We ran r²SCAN+rVV10, against HSE06's band edges on substitutional arsenic on the selenium site in CsRe$_6$Se$_8$I$_3$ (space group P2$_1$/c) and found that its deepest defect level measured from the nearest band edge is 0.32 eV, its donor energy level below the bottom of the conduction band is 1.48 eV, its acceptor transition level relative to the valence band maximum is 0.32 eV, its classical barrier for nonradiative carrier capture is 4.44 eV and its acceptor PL peak energy is 1.32 eV.
We ran r2SCAN on spinel Co$_3$S$_4$ and found that its crystallographic density D$_x$ is 4.81 g/cm^3, its ΔE vs. competing phases is -43 meV atom⁻¹ and its cohesion energy is 4.25 eV per atom. When Co3S4 (Fd-3m) is measured, the density is 4.85 g/cm³ (linnaeite, calculated from X-ray cell).